At the HISS level, the (100) surface of Zr2PtGa2 in P4/mbm (9.7 Å film) shows a calculated band gap Eg of 0.0 eV.